Computed values

According to the study of adsorption in HSE06+D4 (starting from r2SCAN's structures), the (31-1) Hf<sub>4</sub>BN<sub>2</sub> surface (C2/m, No. 12) has a HSE06+D4 adsorption energy of hydrogen of -0.99 eV.